Computed values

delafossite CuBO₂ by r²SCAN+rVV10 -> computed E_g 1.8 eV
YIrP [P63/mmc] by r²SCAN -> magnetic moment per atom 0.0 μB/atom
ZrTaN₂ [R3̄m] by r²SCAN -> magnetic moment per atom 0.0 μB/atom
Sc₃IrC₄ [C2/m] by r²SCAN -> magnetic moment per atom 0.0 μB/atom
RbAs₄O₆Br [R3m] by HSE06 -> computed E_g 4.3 eV
Ba₂TiSnO₆ [P4mm] by HSE06 -> computed E_g 4.1 eV
Na₂CaSnTe₄ [I4̄2m] by r²SCAN+rVV10 -> average volume per atom 31 Å3/atom
K₂(ClF₄)(HF₂) [P1̄] by HSE06 -> computed direct gap E_g^dir 6.14 eV, volumetric mass density 2.14 g/cm3, energy relative to competing phases 2 meV atom⁻¹